| formula | space group | case | method | remark | result |
|---|---|---|---|---|---|
| aqueous species TaCl2(OH)4⁻ | - | geometry: octahedral, multiplicity: 1 | B3LYP-D4/C-PCM with no outer waters | - | internuclear distance between the most positively charged H and the O bonded to it 0.970 Å; vibrational zero-point energy 138.4 kJ mol⁻¹; coordination number of Ta 6 |
| amorphous In-Ga-Zn oxide (In:Ga:Zn = 2:1:1) | - | Zn atom (bonded to 4 O; 2.83 Å from the defect) at interstitial H (charge -1; as H on metal; nearest metals Zn at 1.6 Å, In at 2.1 Å, Ga at 2.7 Å, Zn at 2.8 Å and In at 3.2 Å) | r2SCAN | not checked against measurements; a learned potential made the glass; usually not the lowest form at this charge; without the cell's charged background, about 0.2 eV higher per unit of positive charge; with the core hole its sign may differ | initial-state Zn 1s core-level shift (CLS) from the mean Zn binding energy in the defect-free film -0.17 eV; Zn 1s binding energy shift in the initial-state approximation, relative to the same atom without the defect -0.15 eV |
| model SiOCH: methylated a-SiO2, 2.8 Si-CH3 nm⁻², 1.4 OH nm⁻² | - | inhibitor layer of methanesulfonic acid (bound by MeSO3H + OH* → CH3SO3* + H2O), in-plane cell area 1.45 nm² | rev-vdW-DF2//r²SCAN+rVV10 | r2SCAN+rVV10 missed its lab check on layers' densities and losses; another form might fill its gaps; one patch of a glass that a learned potential made; the slab may have a lower form | mean reaction energy of the molecules added between 0 and 0.7 per nm² -0.20 eV; mean reaction energy of the molecules added between 0.7 and 1.4 per nm² 0.88 eV |
| gaseous SiH(NMe2) | - | name: (dimethylamido)hydridosilicon | ωB97M-V//ωB97X-D3(BJ) | - | Si 3p contribution to the orbital from which the electron is removed in vertical ionisation 52 %; Si 3s contribution to the orbital from which the electron is removed in vertical ionisation 27 %; H 1s contribution to the orbital from which the electron is removed in vertical ionisation 14 %; r_rms (ionized orbital, vertical ionization) 1.6 Å |
| MoBr4 on Mo(321) | - | - | rev-vdW-DF2 | - | change in zero-point energy upon adsorption 0.01 eV; net Bader charge of the adsorbate -1.54 e; work function change upon adsorption at one adsorbate per 1.11 nm² -0.10 eV; largest harmonic frequency of the adsorbed species 189 cm-1 |
| gaseous VI2 | - | - | PBE0-D3(BJ) | - | quartet → BS doublet spin-state energy ΔE 81.7 kJ mol⁻¹ |
| interstitial H near the interface of Al2O3 on GaN(0001) | - | 5.1 Å into the GaN from interface 2, the N face, (000-1), of GaN against Al2O3, bonded to 1 N at charge +1, bonded to 3 Ga at charge -1 | HSE06 | one site in one model; one charge is only metastable; this method missed its lab check | E(+1/0) − E_V, with E_V of GaN 3.79 eV; thermodynamic transition level (+1/0), energy below the conduction band edge of GaN -0.58 eV; thermodynamic transition level ε(+1/0) relative to the valence band maximum of amorphous Al2O3 5.28 eV; E_c − E(+1/0), amorphous Al2O3 0.16 eV |
| 4H-SiC | - | S at the Si position, quasi-cubic Si site, spin moment 1 μB in charge state -1 and 0 μB in charge state -2 | r2SCAN | one charge would lose its carrier to a band; such energies were too low in their lab check | vertical optical transition energy for electron ionization at q = -2 0.33 eV; vertical emission energy for radiative hole capture at charge state -2 2.27 eV |
| the reaction SiI3CH2CHCH2* → SiI2CH2CHCH2* + I* on Si-terminated NiSi2(111) | - | - | harmonic transition-state theory on rev-vdW-DF2 | this method missed its lab check on barriers | decadic logarithm of the forward rate coefficient in s⁻¹ at 200 °C 6.9; decadic logarithm of the forward rate coefficient in s⁻¹ at 300 °C 8.0; decadic logarithm of the forward rate coefficient in s⁻¹ at 400 °C 8.7; log₁₀(k_−1/s⁻¹), reverse step, per site with θ = 1 for each reacting adsorbate, T = 300 °C -2.2; log10 γ at 300 °C, γ = reaction probability per gas-surface collision -1.0 |
| CH3CHCHC(CH3)O adsorbed on Co/Si-terminated CoSi2(110) | - | - | rev-vdW-DF2 | this method missed its lab check | energy of adsorption (negative = exothermic) -2.16 eV; E_form (ref. CH4(g), H2O(g), H2(g)) 3.24 eV |
| the reaction HF* → F* + H* on Ir(211) precovered with 14.6 F per nm² | - | 1.09 nm² cell | RPBE//rev-vdW-DF2 | an adsorbed state may be short-lived; the layer has a lower arrangement that the search missed; the layer rearranges into a higher form than its reference, and a lower one may exist; only an estimate, as no saddle converged | activation energy from the adsorbed reactant 2.10 eV |
| amorphous HfO2 with 6.7 OH per nm² | - | reaction O-H* + HfCp(NMe2)3 → O-Hf(C5H5)(NMe2)2* + HNMe2 (HfCp(NMe2)3 = (cyclopentadienyl)tris(dimethylamido)hafnium) at a full inhibitor layer of butylamine (bound by BuNH2 + OH* → C4H10N* + H2O; 4.2 per nm²), less one molecule per cell,, 1.19 nm² cell, gas at 10 Pa | transition-state theory on rev-vdW-DF2//r²SCAN+rVV10 | not checked against measurements; a surface atom is drawn up, over an unknown barrier; from a constrained structure, not a true saddle; one patch of a glass that a learned potential made; the separated products may be too high; the top may be a constrained point on the way into the layer; with estimated vibrations | log₁₀ of the net reaction rate per surface site (s⁻¹) at 150 °C, side reactions ignored -16.5; log₁₀ of the net reaction rate per surface site (s⁻¹) at 250 °C, side reactions ignored -14.7; log₁₀ of the net reaction rate per surface site (s⁻¹) at 350 °C, side reactions ignored -13.5 |
| bare TiN(100) surface | - | reaction HfCl4 → HfCl3* + Cl* (dissociative adsorption), in-plane supercell area 1.16 nm² | rev-vdW-DF2//r²SCAN+rVV10 | not checked against measurements; its electronic state is in doubt | ΔE_rxn from the separated reactants to the product -1.76 eV |
| an isolated pair of neutral Ar and Cr atoms | - | lowest electronic state found, positive if the Cr end is positive | scalar-relativistic r²SCAN | - | μ at 0.5 Å separation 3.57 D; μ at 0.6 Å separation 3.33 D; μ at 0.7 Å separation 2.40 D; μ at 0.8 Å separation 1.84 D; μ at 0.9 Å separation 1.36 D; μ at 1 Å separation 0.53 D |
| SiCl* → Cl* + Si* on Ni(111) | - | - | optB88-vdW//rev-vdW-DF2 | not checked against measurements | energy of reaction with all species adsorbed separately 0.03 eV |
| amorphous Ta2O5 surface with an OH density of 4.7 nm⁻² | - | reaction HfCp(OMe)3 → HfC8H14O3(H)* (in which the surface's O-H bond parts, with what it took from the surface in brackets; HfCp(OMe)3 = (cyclopentadienyl)trimethoxohafnium), in-plane cell area 1.27 nm² | r²SCAN+rVV10 | not checked against measurements; one patch of a glass that a learned potential made; the slab has a lower form | ΔE_r for forming the adsorbed products from the non-interacting reactants -2.31 eV |
| am-InGaZnO4 | - | O atom (bonded to 1 In, 1 Ga and 1 Zn; to 1 In, 1 Ga and 2 Zn without the defect; 2.98 Å from the defect) at an O vacancy (charge +2; the missing O was bonded to 1 In and 3 Zn; nearest metals Zn at 2.2 Å, In at 2.2 Å, Zn at 2.4 Å, Zn at 2.5 Å and Zn at 3.3 Å) | HSE06 on r²SCAN geometries | such values missed their lab check; a learned potential made the glass | ¹⁷O quadrupolar coupling constant C_Q 5.60 MHz |
| Heusler InNi2Mg | No. 225 | - | RPBE | not checked against measurements | electron-phonon coupling constant λ 0.254; electron–phonon transport coupling parameter 0.272; ω_log 11.2 meV |
| lutetium-doped wurtzite GaN (16.7% of cation sites) | - | film orientation (0001), 0% biaxial strain, Ga40Lu8N48 simulation cell, one quasi-random structure | PBEsol | not checked against measurements | static dielectric constant perpendicular to c at fixed strain 10.64; static dielectric constant parallel to c at constant strain, ε_∥^S 12.34 |
| (100)-oriented orthorhombic HfO2 on amorphous SiO2 | - | O atom (bonded to 1 O at 1.42 Å and 2 Hf at 2.03 to 2.16 Å; bonded to the added O; 0.1 Å into the orthorhombic HfO2 from the interface) at interstitial O (charge 0; 1.3 Å into the amorphous SiO2 from the interface) in a stack | HSE06 ΔSCF | atoms' shifts narrowly missed their lab check; one small model of the interface | core-level O 1s binding-energy shift (relative to the mean line inside the orthorhombic HfO2 without the defect) 2.75 eV |
| a 3-atom Ir cluster on Pt(111) | - | lowest flat-lying form | r²SCAN+rVV10 | the program warned about an electronic state | closest Ir···Ir contact within the cluster 2.39 Å; shortest distance to a surface Pt atom 2.49 Å; Bader charge transfer from the cluster to the support (positive when the cluster loses electrons) 0.16 e; net spin magnetization of the cluster by Hirshfeld partitioning 0.9 Bohr magnetons; E_adh, frozen free-cluster reference (positive = bound) 10.19 eV |
| gas-phase reaction [AlH2(OtBu)]2 → 2 AlH2(OtBu) | - | - | ωB97M-V//PBE0-D3(BJ) | not checked against measurements | reaction enthalpy for dissociation at 298 K 261.5 kJ mol⁻¹; ΔG (298 K, 1 bar) 196 kJ mol⁻¹; ΔG (500 K, 1 bar) 150 kJ mol⁻¹; ΔG (700 K, 1 bar) 105 kJ mol⁻¹ |
| gas-phase reaction Al(NMe2)(OH)2 → Al(OH)2 + NMe2 | - | - | a collision-limit estimate on CCSD(T)//PBE0-D3(BJ) | not checked against measurements | log10 k_∞ (s⁻¹), upper bound, 200 °C -23.9; log10 k_∞ (s⁻¹), upper bound, 300 °C -16.4; log10 k_∞ (s⁻¹), upper bound, 400 °C -11.2 |
| zinc-blende GeSi | No. 216 | Fe at the Si position | r²SCAN with HSE06 band edges | such peaks were too low in GaN; this method missed its lab check on levels | vertical emission energy for radiative hole capture by the -1 state 0.59 eV |